Calculated properties

Within DD-RSH-CAM, interstitial Al (Al<sub>i</sub>) in cubic Y<sub>2</sub>O<sub>3</sub> (remark: a lower state may be missing; this method missed its lab check) is found to have a highest stable charge of 3 e. A H substitutional on N (HN) in Al<sub>7</sub>GaN<sub>8</sub> [Cm] (ordered alloy, 4b site with 3 Al and 1 Ga nearest neighbors at an average distance of 1.90 Å) was studied in DD-RSH-CAM, where its highest stable charge equals 2 e and its lowest stable charge equals -2 e. Cr on In's site in InAl7N8 [Cm] (an ordered alloy) was studied in HSE06 (remark: a charge may not be stable; this method missed its lab check), where its highest stable charge equals 2 e. An Ir substitutional on Ge (IrGe) in zinc-blende GeSi was studied in HSE06, where its highest stable charge equals 1 e and its lowest stable charge equals -1 e. A Na substitutional on Al (NaAl) in CuAu-I AlGaAs<sub>2</sub> (ordered alloy) was studied in r2SCAN with HSE06 band edges (remark: a further charge may be stable), where its highest stable charge equals 0.00 e and its lowest stable charge equals -2 e. Within HSE06, interstitial B (B<sub>i</sub>) in α-Ga<sub>2</sub>O<sub>3</sub> (remark: a lower state may be missing; this method missed its lab check) is found to have a highest stable charge of 3 e and a lowest stable charge of 0.00 e. Within HSE06, C on Ba's site in tetragonal BaTiO3 [P4mm] (remark: the perfect host is probably unstable at 0 K; a further charge may be stable) is found to have a highest stable charge of 2 e and a lowest stable charge of 0.00 e. Within HSE06, a Nb substitutional on Hf (NbHf) in zircon-type HfSiO<sub>4</sub> (remark: this method missed its lab check) is found to have a highest stable charge of 1 e and a lowest stable charge of -1 e. Interstitial N (N<sub>i</sub>) in cubic diamond (C) was studied in r2SCAN with HSE06 band edges (remark: a lower state may be missing), where its highest stable charge equals 1 e and its lowest stable charge equals -1 e. A Ru substitutional on In (RuIn) in AlIn<sub>3</sub>As<sub>4</sub> [P-43m] (ordered alloy) was studied in HSE06 (remark: a lower state may be missing; a further charge may be stable), where its highest stable charge equals 1 e. Interstitial Zn (Zn<sub>i</sub>) in rutile GeO<sub>2</sub> [P4<sub>2</sub>/mnm] was studied in r2SCAN with HSE06 band edges (remark: a lower state may be missing; a further charge may be stable), where its highest stable charge equals 2 e and its lowest stable charge equals 1 e. A vanadium substitutional on La in hexagonal La<sub>2</sub>O<sub>3</sub> was studied in r2SCAN with HSE06 band edges (remark: a further charge may be stable; this method missed its lab check), where its highest stable charge equals 2 e.